Computed values

bare W(110), H2 adsorbed on a full inhibitor layer of aniline (bound by aniline → C6H6N* + ½ H2; 2.0 per nm²), 1.48 nm² cell / rev-vdW-DF2//r²SCAN+rVV10 (remark: r2SCAN+rVV10 missed its lab check on layers' densities and losses; includes a rearrangement of the surface; the adsorbed molecule has a nearly broken bond) / molecular adsorption energy (negative if bound): -0.24 eV
CH₂CHC(C)O + O → CHCHC(C)O + OH reaction with all species adsorbed on Mo(321) / harmonic transition-state theory on rev-vdW-DF2 (remark: this method missed its lab check on barriers) / common logarithm of the rate constant of the forward reaction in s⁻¹ per site, at 200 °C and unit coverages: 1.8 / common logarithm of the rate constant of the forward reaction in s⁻¹ per site, at 300 °C and unit coverages: 3.7 / common logarithm of the rate constant of the forward reaction in s⁻¹ per site, at 400 °C and unit coverages: 5.0 / common logarithm of the rate constant of the back reaction in s⁻¹ per site, at 300 °C and unit coverages: 4.8
Ni₇Hf₃ [#2], r2SCAN structure, axes a < b < c / r²SCAN + spin-orbit coupling / average Fermi velocity: 2.02 ×10⁵ m/s
B20 RhSi [P213] / RPBE (remark: not checked against measurements) / ρ₀λ product (constant mean free path approximation): 72.5 ×10⁻¹⁶ Ω m²
amorphous InGaZnO₄ capped with amorphous SiO₂, O vacancy with added H (charge +2; spin moment 1 μB; 1.4 Å into the amorphous InGaZnO4 from the interface; nearest its centre are H at 0.0 Å, O at 1.0 Å and O at 2.5 Å) in a stack / PBEsol on HSE06 geometries (remark: atoms' shifts narrowly missed their lab check; one small model of the interface; includes a wider rearrangement of the stack; atoms move off their sites; the passivant doesn't stay bonded at the defect) / defect-induced ΔEB(O 1s) (initial state, one atom 2.8 Å from the defect center, lower of 2 distinct values there): -0.02 eV / initial-state O 1s core-level shift (CLS) in binding energy due to the defect for a single atom at 2.8 Å from its centre (higher in value of 2 inequivalent sites there): 0.41 eV / defect-induced initial-state ΔEB(Zn 2p) for one atom at a distance of 3.1 Å from the defect center: -0.01 eV / defect-induced initial-state ΔEB(O 1s) for one atom at a distance of 3.1 Å from the defect center: 0.04 eV / defect-induced initial-state ΔEB(Ga 2p) for one atom at a distance of 3.2 Å from the defect center: 0.25 eV / defect-induced ΔEB(O 1s) (initial state, one atom 3.3 Å from the defect center, lower of 2 distinct values there): 0.37 eV
amorphous SiO2 with 4.1 OH per nm², band of the symmetric Si-O stretch of O bonded to C and Si (mixed with the skeletal bend at Si bonded to C and three O; Si-C stretch of CH2 bonded to C and Si; one mode per cell) at the reacting site after the step O-H* + Si(nPr)(OMe)3 → O-Si(nPr)(OMe)2* + MeOH, 1.5 nm² cell / PBEsol (remark: such values missed their lab check in r2SCAN+rVV10; one small patch, and a learned potential made the glass; the product may have lower forms) / vibrational frequency in the harmonic approximation: 778 cm^-1
gas-phase reaction Ir(thd)(chd) → Ir(thd) + chd, chd: 1,3-cyclohexadiene, thd: 2,2,6,6-tetramethyl-3,5-heptanedionato / a collision-limit estimate on PBE0-D3(BJ) (remark: not checked against measurements) / maximum possible log10 k∞ at 200 °C, k∞ in s⁻¹: -25.6 / maximum possible log10 k∞ at 300 °C, k∞ in s⁻¹: -17.5 / maximum possible log10 k∞ at 400 °C, k∞ in s⁻¹: -11.9
freestanding (001)-oriented ZrO₂ thin film 8 cation layers thick, cut from the ferroelectric orthorhombic Pca2_1 phase, polar axis c, 1×2 cell, with 1 × (O²⁻ added on the positive face and O²⁻ taken off on the negative face) per 53 Å² cell / r²SCAN+rVV10 (remark: not checked against measurements) / mean Bader charge of the cations in cation layer 7 from the face the polarization points toward: 2.67 e / mean Bader charge of the cations in cation layer 8 from the face the polarization points toward: 2.59 e
bare, unpassivated (1̄11) surface of the monoclinic polymorph of HfO₂, surface O atom (bonded to 2 Hf, and to W of the adsorbate; level with the adsorbate-free surface's top heavy atom) beside intact adsorbed WF6, coverage 0.76 per nm² / PBEsol ΔSCF on r²SCAN+rVV10 geometries (remark: its lab check passed, but had no case like this; at best metastable, as a reacted form is lower) / O 1s XPS peak position on a binding-energy scale zeroed at the adsorbate-free surface's vacuum level and calibrated with one measured line: 536.78 eV / O 1s relative binding energy (substrate line set to zero): 1.13 eV
clean Cu₂O(111), ordered monolayer of the sulfonic acid C4H10O3S (R-SO3H → RSO3* + H*, R = butyl, H* on a surface anion) / optB88-vdW on rev-vdW-DF2 geometries (remark: not checked against measurements; a non-stoichiometric surface may be more stable; a small difference, which magnifies errors; at one density or more, not every molecule is bonded to the surface; at one density or more, protons moved, so the layer isn't quite the equation's product; at one density or more, includes a rearrangement of the surface) / reaction energy per additional molecule as coverage goes from 3.23 to 4.84 nm⁻² (negative if favourable): -1.1 eV
Al₂SiO₅ in the amorphous state, reaction Si-O + H2O → Si-OH + H-O of one molecule with one Si-O bond, at one 1.61 Å bond picked for a low product, with the attacked Si bonded to 4 O, and the leaving O to 1 Si and 1 Al at an angle of 113° to the bond / r²SCAN+rVV10 (remark: a learned potential made the glass; other bonds change too) / ΔE_ZPE (free gas + empty glass → pre-reactive complex): 0.12 eV / zero-point contribution to the energy of reaction (referenced to the isolated molecule and pristine glass): 0.08 eV
FSG (SiOF) with 7 at.% F (modeled as Si₃₆F₈O₆₈), one NO molecule, at one cell's bottleneck, in a ring of 9 Si and 9 O atoms, centred 1.58 Å from the nearest atom of the undisturbed glass, closest contact N to F 2.38 Å, at the transition state / r²SCAN+rVV10 (remark: the glass is a bond-switching model; the search can miss sites where the gas takes an electron or reacts; a lower path may be missing) / net AIM charge on the molecule: -0.03 e / on-molecule spin as a fraction of the free-molecule spin (S/S_free): 0.96 / molecular bond length: 1.162 Å / greatest distance moved by any atom of the glass: 0.94 Å / strain energy of the glass network: 0.54 eV
the transition state of the gas-phase ligand exchange GeH4 + Zn(C2H5)2 → GeH3CH2CH3 + ZnH(C2H5), singlet path / ωB97X-D3(BJ) / imaginary frequency magnitude: 390 cm^-1 / Ge···Zn separation in the additional bonding contact between the reactants: 2.57 Å / order of the additional germanium-zinc bond between the two reacting species from Mayer analysis: 0.35 / Hirshfeld fragment charge (first reactant): -0.06 e
amorphous Al2O3 with 7.2 F per nm², P atom (bonded to 3 H, and to Al of the surface) of intact adsorbed PH3, coverage 0.90 per nm² / r²SCAN on r²SCAN+rVV10 geometries (remark: one small patch, and a learned potential made the glass; the surface is metastable, as it has a lower form) / ground-state partial charge on P from Bader analysis: 1.40 e / P Bader charge (core-hole state, incl. hole charge): 0.20 e / Bader electrons gained by the adsorbate upon core-hole creation (overestimates the charge transfer): 0.13
the gas-phase oxidative addition Rh(C2H4)(acac) + SiH2Cl2 → Rh(SiH2Cl)(C2H4)(acac)Cl, acac: acetylacetonate / ωB97M-V//ωB97X-D3(BJ) (remark: this method missed its lab check on activation energies) / enthalpy of activation at 298 K (singlet pathway, from separated reactants): -81.8 kJ mol⁻¹
one Zn interstitial in FSG (SiOF) with 7% F, charge +2, Fermi level at mid-gap, mean over cells' lowest sites / r²SCAN+rVV10 on r²SCAN geometries (remark: not checked against measurements; the glass is a bond-switching model) / E_sol (ref. bulk Zn): 2.95 eV / solution energy referenced to the isolated Zn atom: 1.26 eV